First-principles data

formula, space group, system, theory, remark, result
Pt, Fm-3m, "(7 -1 1)-oriented surface, unreconstructed (100) vicinal", LDA on rescaled PBEsol geometries, not checked against measurements, surface formation energy 2.4 J m⁻²
freestanding (101)-oriented tetragonal HfO2 (P42/nmc) thin film with a thickness of 8 cation layers, -, "reference cell for hkl: 3.6 × 3.6 × 5.2 Å, adsorbate loading per face: 4 H2O per 45 Å²", r2SCAN+rVV10, not checked against measurements; it may have no barrier to the lower form; only metastable, average bond length d_avg of surface O coordinated to 3 metal atoms 2.07 angstrom; average Bader charge of surface O_3c -1.29 e; average bond length d_avg of surface O coordinated to 4 metal atoms 2.23 angstrom; average Bader charge of surface O_4c -1.33 e; ⟨M–OH⟩ bond length for surface OH on 1 metal center 2.11 angstrom; mean Bader charge qB of surface OH ligands bound to 1 metal centre -0.70 e
gas-phase protolysis Sc(Me-amd)Cp2 + HCl → ScCp2Cl + HMe-amd, -, "HMe-amd: N,N'-dimethylacetamidine, Me-amd: N,N'-dimethylacetamidinate", ωB97X-D3(BJ), -, "molar entropy of the transition structure for elementary step 1 of 2 on the singlet PES relative to the separated reactants (298 K, 1 bar) -173.3 J/(mol K); ΔZPE‡ relative to separated reactants (singlet path, step 1 of 2) 5.4 kJ mol⁻¹"
As2Se3 in the amorphous state, -, "reaction As-Se + HCl → As-Cl + H-Se of one molecule with one As-Se bond, scission of a representative 2.41 Å bond, with 3 Se around the attacked arsenic and 2 As subtending 93° at the leaving selenium", r2SCAN+rVV10, "barely checked against measurements; a learned potential made the glass; probably about 0.2 eV too low, to judge by coupled cluster on molecules; the highest of 2 saddles; next to no barrier is left with zero-point energy", activation energy relative to the molecule's lowest-energy state next to the bond 0.02 eV
the aqueous cleavage of the Si-O bond of Si(OH)2F-OSi(OH)3 (a cluster model of SiO2) by H2F3⁻, -, "3 further explicit waters, etchant at 1 mol/L, associative path", ωB97M-V/SMD//B3LYP-D4, this method missed its lab check, Gibbs free energy of association of the separated reactants into the reactant complex at 25 °C -3.5 kJ mol⁻¹
a free-standing (-111) film of 6 cation layers cut from monoclinic (P21/c) ZrO2, -, "bare, doped with 2 Sm for Zr and 1 O vacancy per 44 Å² cell, dopants in the outermost cation layer", r2SCAN+rVV10, not checked against measurements; the k-mesh can miss a band edge; 4f levels left out, vacuum level on the side nearer the dopants minus the valence band edge energy 5.68 eV; IE (face away from the dopants) 6.85 eV; EEA at the dopant-side face 1.79 eV; EEA at the face opposite the dopant side 2.96 eV; computed energy gap (counting any surface states) 3.9 eV
ZnS, F-43m, "phosphorus on the sulfur sublattice at the Zn-core 30° Shockley partial dislocation, Burgers vector 1/6⟨112⟩, line along ⟨110⟩, glide plane (111), core structure: glide set, unreconstructed, one defect per 15.2 Å of line", r2SCAN meta-GGA, -, "nearest-neighbor distance of P at the dislocation core, charge state -1 2.22 angstrom; Löwdin atomic charge of P at the dislocation core (defect charge state -1) -1.48 e; distance of the lowest-energy site from the dislocation core centre, charge state -1 2.1 angstrom; excess Voronoi volume of its most stable site in the clean dislocation core, for charge state -1 3.5 %"
the product complex of the gas-phase ligand exchange NbHCl4 + AlH3 → NbH2Cl3 + AlH2Cl, -, singlet, r2SCAN-D4//ωB97X-D3(BJ), not checked against measurements, ΔH_298 with respect to the isolated reactants -158.6 kJ mol⁻¹
amorphous GaZnO_x (Ga/Zn = 2/1), -, "Ga atom (bonded to 4 O; 3.76 Å from the defect) at interstitial H (charge +1; as a hydroxyl; nearest metals Ga at 2.3 Å, Ga at 2.4 Å, Ga at 2.6 Å, Zn at 2.6 Å and Zn at 3.0 Å)", r2SCAN meta-GGA, "not checked against measurements; a learned potential made the glass; without the cell's charged background, about 0.2 eV higher per unit of positive charge; with the core hole its sign may differ", "ΔEB(Ga 1s, initial state) with respect to the pristine-film Ga average -0.24 eV; defect-induced initial-state shift in the Ga 1s binding energy of the same atom -0.07 eV"
α-quartz SiO2, P3221, "nearest-neighbor S_O–Sn_Si pair, charge +1, spin 1/2, about C1 symmetry, nucleus: O with 2 Si at 1.58 to 1.63 Å, 3.01 Å from the atom with the most spin", DD-PBE0 on HSE06 geometries, -, ¹⁷O A_iso -3.13 MHz; anisotropic ¹⁷O hyperfine coupling constant b (A∥ = a + 2b) -4.29 MHz; ¹⁷O NQCC -5.49 MHz; site spin magnetisation (Voronoi-cell integration) 0.023 electrons
Pd2Si, P-62m, Zn_i diffusion, r2SCAN meta-GGA, not checked against measurements; a lower path may be missing, "in-plane migration barrier, (001) plane 3.38 eV; upper bound on the migration barrier for three-dimensional diffusion 3.47 eV; formation energy of the highest transition state for Zn migration, referenced to bulk Zn 3.28 eV"
hexagonal BN, -, "Mg_B defect, at the measured lattice, charge 0, spin 1/2, about C1 symmetry, nucleus: N with 2 B at 1.39 to 1.41 Å and 1 Mg at 1.93 Å, 2.72 Å from the atom with the most spin", DD-PBE0 on HSE06 geometries, -, isotropic hyperfine parameter A_iso of ¹⁴N 25.9 MHz; dipolar hyperfine coupling T of ¹⁴N (A∥ = A_iso + 2T) 9.46 MHz; ¹⁴N nuclear quadrupole coupling constant -1.81 MHz; site spin magnetisation (Voronoi-cell integration) 0.176 electrons
P-4m2 Si3Ge with 7.5×10²⁰ Tl atoms/cm³ occupying 2.08% of the Si positions, -, "ordered alloy host, neutral dopants in a periodic supercell, site with 2 Si and 2 Ge neighbors, lattice fixed at undoped r2SCAN values, C2v site, without spin-orbit coupling", LAK on r2SCAN geometries, "the same calculation in HSE06 missed its lab check; another form is close in energy, and other methods may prefer it", "computed host band gap change from the same number of free holes alone (jellium countercharge, no dopant atoms) 0.015 eV; m*_opt (undoped host + jellium, same hole concentration) 0.360 m_0; unscreened plasma energy of the pristine host with as many holes and a uniform compensating background charge 1.70 eV"
gaseous AlCl2(Me-amd), -, "name: dichloro(N,N'-dimethylacetamidinato)aluminium", binary-encounter-Bethe (BEB) theory on G0W0 levels//ωB97X-D3(BJ), not checked against measurements, Maxwellian electron-impact ionization rate coefficient at Te = 2 eV 5.5e-16 m³/s; Maxwellian electron-impact ionization rate coefficient at Te = 3 eV 4.7e-15 m³/s; Maxwellian electron-impact ionization rate coefficient at Te = 5 eV 3.2e-14 m³/s; Maxwellian electron-impact ionization rate coefficient at Te = 10 eV 1.7e-13 m³/s
antiparallel bilayer of CdI2-type ZnBr2 on SnSe2 sliding from AbC AcB to AbC BaC stacking, -, "stacking notation starts at the bottom, capitals mark anions, common in-plane lattice imposed on the layers", DFT-LDA, not checked against measurements, peak sliding shear stress from the AbC AcB stacking configuration 291 MPa
"cyclo[C(CH3)(NCH3)N(CH3)SiH] on NiSi(010), terminated by both Ni and Si, axes b < a < c", -, -, rev-vdW-DF2, "some starts fell apart, so it may be short-lived", nearest surface Si distance from adsorbate N 1.80 angstrom; nearest surface Ni distance from adsorbate Si 2.21 angstrom; maximum C-N bond length within the adsorbate 1.57 angstrom; C–C bond length in the adsorbate 1.51 angstrom; adsorbate C–Si bond length 1.95 angstrom; adsorbate Si–H bond length 1.50 angstrom